{"formula": "amorphous Al₂O₃ with 7.2 OH per 100 Å² of surface", "case": "reaction [CHO2]* + MoCl5 → Cl* + [CHO2]MoCl4* at a full inhibitor layer of HCOOH (bound by HCOOH + OH* → CHO2* + H2O; 4.5 per nm²), less one molecule per cell,, simulation cell cross-section 1.11 nm²", "xc": "rev-vdW-DF2//r2SCAN+rVV10", "remark": "not checked against measurements; one patch of a glass that a learned potential made; the slab has a lower form", "ΔE‡ relative to the separated reactants [eV]": 0.12, "Ea from the adsorbed state [eV]": 1.42}
{"formula": "non-crystalline Si₃N₄ with 4.3 surface NH₂ and 4.3 surface NH per square nanometer", "case": "reaction [C5H9O2]* + Hf(NMe2)4 → NMe2* + [C5H9O2]Hf(NMe2)3 (Hf(NMe2)4 = tetrakis(dimethylamido)hafnium) at a full inhibitor layer of pivalic acid (bound by tBuCOOH + NH2* → C5H9O2* + NH3; 3.4 per nm²), simulation cell cross-section 1.16 nm²", "xc": "rev-vdW-DF2//r2SCAN+rVV10", "remark": "not checked against measurements; from a constrained structure, not a true saddle; its edge-sharing tetrahedra may be unusually reactive; one patch of a glass that a learned potential made; other bonds change too; the slab has a lower form", "ΔE‡ relative to the separated reactants [eV]": 5.27, "Ea from the adsorbed state [eV]": 5.85}